ZnVO3 (space group P-1); r2SCAN+U; magnetic moment per atom: 0.20 Bohr magnetons per atom
OsRb2CsO4 (space group I-4m2); r²SCAN; magnetic moment per atom: 0.00 Bohr magnetons per atom
YFeAl4 (space group P21/m); r²SCAN; magnetic moment per atom: 0.00 Bohr magnetons per atom
Co4Zr3Hf (space group Pmmm); r²SCAN; magnetic moment per atom: 0.49 Bohr magnetons per atom
PtSr4I4 (space group C2/m); r2SCAN+rVV10; magnetic moment per atom: 0.00 Bohr magnetons per atom
NaNpSe2 (space group R-3m); r2SCAN+rVV10; magnetic moment per atom: 1.00 Bohr magnetons per atom
FeMgSc2 (space group P4/mmm); r²SCAN; magnetic moment per atom: 0.24 Bohr magnetons per atom
Li4V2H3P4O16 (space group P1); r2SCAN+U; magnetic moment per atom: 0.17 Bohr magnetons per atom
Ti2Mn2BiSr3O12 (space group C2/m); r2SCAN+U; magnetic moment per atom: 0.00 Bohr magnetons per atom
AuAg2F8 (space group C2/m); r²SCAN; magnetic moment per atom: 0.00 Bohr magnetons per atom
CoCaN (space group P42/mmc); r²SCAN; magnetic moment per atom: 0.00 Bohr magnetons per atom
CoTiZr (space group P4/nmm); r²SCAN; magnetic moment per atom: 0.00 Bohr magnetons per atom